DFT results

When B on Ga's site next to a vacancy of Ga in wurtzite GaN (P63mc) (net spin 2 μB at charge -1 and 1 μB at charge -2) is calculated with r²SCAN (remark: the carrier moves to other atoms on the way, and a lower barrier may exist; such barriers missed their lab check, and real ones can be far lower), the classical activation energy for electron capture at charge -1, from the CC diagram is 0.37 eV and the ΔEb for e⁻ capture (Marcus), initial charge state -1 is 0.27 eV.
We ran r²SCAN on Fe(Ti) in rutile TiO₂ (overall spin moment 5 μB when the defect charge is -1, 4 μB when it is -2) (remark: depends on the cell's size; from an extrapolated curve; such barriers missed their lab check, and real ones can be far lower) and found that its classical activation energy for electron capture at charge -1, from the CC diagram is 0.03 eV and its ΔEb for e⁻ capture (Marcus), initial charge state -1 is 0.04 eV.
When Ruᵢ in 4H-SiC (P6₃mc, No. 186) (overall spin moment 1 μB when the defect charge is -1, 0 μB when it is -2) is calculated with DD-r²SCAN (remark: the carrier changes its orbital on the way; such barriers missed their lab check, and real ones can be far lower), the classical activation energy for electron capture at charge -1, from the CC diagram is 0.08 eV, the ΔEb for e⁻ capture (Marcus), initial charge state -1 is 0.04 eV and the hole capture barrier from Marcus theory (initial charge state -2) is 1.89 eV.